Tl-doped Σ9 (221)[11̄0] symmetric tilt grain boundary of fcc Au, 1 solute atom per 0.77 nm² / PBEsol (remark: the same calculation in r2SCAN missed its lab check) / segregation energy at the most stable site, relative to a substitutional site in bulk Au (negative = favorable segregation): -0.45 eV